DFT (r2SCAN) predicts that orthorhombic Hf4InGaN2 (space group Pmmn) has a modulus of rigidity of 101 GPa and a Young's modulus of 251 GPa.